DFT results

We ran r2SCAN+rVV10 on a loss peak (mostly the O-H stretch of hydrogen-bonded OH bonded to Si) in the infrared difference spectrum (after less before, reacting groups only, field normal to the surface, 20 cm-1 line width) of the step O-H* + O-MoCl4* → (O)2MoCl3* + HCl (earlier: MoCl5 binds at O-H and loses Cl as HCl) on amorphous SiO$_{2}$ with a surface OH density of 4.1 nm⁻² (1.5 nm² per periodic cell) (remark: such values missed their lab check in r2SCAN+rVV10; one small patch, and a learned potential made the glass; the product may have lower forms) and found that its harmonic normal-mode frequency is 3585 1/cm.